DFT-r2SCAN predicts that the (11-20) surface of BaPtAl2 in R3m (8.7 Å film) has an average nearest-neighbor distance ⟨d_NN⟩ of 2.687 Å, a z_max − z_min of the slab's atomic positions of 7.682 Å and a closest atom–atom distance of 2.461 Å.
DFT-r2SCAN predicts that a (11-20)-oriented surface of AuBaO2 in R-3m (8.4 Å thick) has an average nearest-neighbor distance ⟨d_NN⟩ of 2.080 Å, a z_max − z_min of the slab's atomic positions of 6.131 Å and a closest atom–atom distance of 1.890 Å.